- Ca4Cu4SbAs3 (space group I4mm): SevenNet-l3i5 (machine-learned potential) bulk modulus 50 GPa